| compound | system | theory | remark | result |
|---|---|---|---|---|
| amorphous Al2O3 with 7.2 F atoms/nm² | Cl atom (bonded to Si, and to Al of the surface) of intact adsorbed SiH2Cl2, adsorbed at a surface density of 0.90 × 10¹⁴ per cm² | PBEsol ΔSCF on r²SCAN+rVV10 geometries | its lab check passed, but had no case like this; one small patch, and a learned potential made the glass; the surface is metastable, as it has a lower form | core-level Cl 2p3/2 binding energy (from the vacuum level of the adsorbate-free surface, calibrated to one measured line) 206.78 eV |
| hydroxylated monoclinic HfO2(-111), with 2.3 terminal OH and 2.3 bridging OH per nm² | Cl atom (in Cl3Hf; bonded to Hf) of reacted HfCl4 (split into Cl3Hf (on Hf and O) and Cl (on Hf)), coverage 0.76 per nm² | HSE06 ΔSCF on r²SCAN+rVV10 geometries | its lab check passed, but had no case like this; other products may be lower | core-level Cl 2p3/2 binding energy (from the vacuum level of the adsorbate-free surface, calibrated to one measured line) 203.38 eV |
| Ru(0001), with a quarter layer of O in hcp hollows (2×2) | Cl atom (bonded to 3 Ru of the surface) of the adsorbed product of the step TiCl4 → TiCl3* + Cl*, coverage 0.99 per nm² | RPBE ΔSCF on r²SCAN+rVV10 geometries | its lab check passed, but had no case like this; the product may have lower forms | core-level Cl 2p3/2 binding energy (from the Fermi level, calibrated to one measured line) 198.66 eV |
| dried a-SiO2 with strained, exposed Si atoms and 1.4 free OH groups per nm² | Cl atom (in Cl3Si; bonded to Si; accepting an H bond from O; one of 3 alike) of reacted SiCl4 (split into Cl3Si (on O) and Cl (on Si)), adsorbed at a surface density of 0.69 × 10¹⁴ per cm² | HSE06 ΔSCF on r²SCAN+rVV10 geometries | its lab check passed, but had no case like this; one small patch, and a learned potential made the glass; the surface is metastable, as it has a lower form; other products may be lower | core-level Cl 2p3/2 binding energy (from the vacuum level of the adsorbate-free surface, calibrated to one measured line) 206.17 eV |